- Au2RuO5 (Imma, #74): r2SCAN+rVV10 formation energy per atom -0.51 eV/atom
- AgCu2Se2 (Pmma, #51): r2SCAN+rVV10 formation energy per atom -0.13 eV/atom
- BiCrGeO5 (Pbam): r2SCAN+U formation energy per atom -1.93 eV/atom
- V2O5 (C2, #5): r2SCAN+rVV10 formation energy per atom -2.17 eV/atom [measured: V2O5 (Pmmn): formation enthalpy = -373 kcal/mol (298 K)]
- L10 FeNi (P4/mmm): r²SCAN formation energy per atom -0.10 eV/atom
- Ru2IrO5 (Pmn21): r²SCAN formation energy per atom -0.92 eV/atom
- Cs5InTe3 (P1, #1): r²SCAN formation energy per atom -1.05 eV/atom
- CrB2 (P63/mmc, #194): r²SCAN formation energy per atom -0.18 eV/atom [measured: CrB2 (C32, hexagonal, P6/mmm): formation enthalpy = -31 kcal/mol, or -0.448 eV/atom]